Simulation summary

At the r²SCAN+rVV10 level, C:Hf0.5Zr0.5O2 in the antipolar Pbca phase, 3.12 cation% C (stress-free, one quasi-random Zr16Hf15CO64 cell) shows a mean Bader charge of C of 2.36 e, a mean Bader charge of Hf of 2.73 e, a mean Bader charge of Zr of 2.69 e and a mean Bader charge of O of -1.35 e.